formula & space group & system & method & remark & work function Φ [eV] & expt. \\
\hline
TiNb3Ga2 & - & (010) film, about 13 Å thick (on the ordered crystal's own axes) & r²SCAN & - & 4.3 & - \\
MgPtPd4 & Cmmm & (100) surface, 3.9 Å film & HSE & - & 4.6 & - \\
Sr3In4Ga2 & C2/m & (010) surface, 9.7 Å film & r²SCAN & - & 3.6 & - \\
Co2Ni & I4_1/amd & (001)-oriented surface, 15.5 Å film & r²SCAN & - & 4.6 & - \\
BaSrRhGe & R3m & (11-20)-oriented surface, 8.6 Å film & r2SCAN+SOC & - & 2.7 & - \\
LuPtP & P-6m2 & (11-20)-oriented surface, 10.1 Å film & r²SCAN & doubtful & 4.3 & - \\
Sr2LaF8 & Immm & (001)-oriented surface, 12.1 Å film & GGA-PBEsol & - & 6.3 & - \\
germanium phosphide & - & neutral antisite germanium on the phosphorus sublattice in a sheet, 48-atom cell & r²SCAN & doubtful: a missing or small moment may come from starting with too little spin, or none & 5.7 & - \\
Pt2Cu & Cmcm & (001)-oriented surface, 5.8 Å film & HSE & - & 5.4 & - \\
HfNb6Mo2 & - & (001) film, about 9 Å thick (on the ordered crystal's own axes), with V for the outermost Nb & PBEsol+SOC & - & 3.8 & - \\
Ti4Ru5Ge & P4/mmm & (110)-oriented surface, 8.6 Å film & r²SCAN & - & 4.6 & - \\
HfW2RuO8 & Cmm2 & (010)-oriented surface, 6.9 Å film & HSE & - & 4.8 & - \\
ZrS2 & - & I substituting for S in a sheet, 1 in 24 & HSE & doubtful & 5.1 & - \\
CoPt2 & Cmcm & (001) surface, 5.7 Å film & optPBE-vdW & - & 5.5 & - \\
palladium silicide & P4/nmm & (100)-oriented surface, 3.7 Å film & r²SCAN & - & 4.7 & Pd2Si (P-62m): work function 5.1 eV \\
AuGa & P63/mmc & (11-20) surface, 9.6 Å film & r²SCAN & - & 4.5 & - \\